Computed values

With DFT-r2SCAN, we obtain for a Ga atom (bonded to 5 O; 2.60 Å from the defect) at interstitial H (charge -1; as a hydroxyl; nearest metals Ga at 2.4 Å, Ga at 2.6 Å, Zn at 2.9 Å, In at 2.9 Å and Zn at 3.0 Å) in amorphous InGaZnO4 (remark: not checked against measurements; a learned potential made the glass; it may ionize in a larger cell; metals trap two of the electrons, and in HSE06 such forms are almost never as stable as charge +1; includes a lasting rearrangement of the glass; without the cell's charged background, about 0.2 eV higher per unit of positive charge; with the core hole its sign may differ) an initial-state Ga 1s core-level binding energy shift relative to the Ga average in the defect-free film of 0.29 eV and an initial-state Ga 1s core-level binding energy shift relative to the same atom in the defect-free structure of 0.19 eV.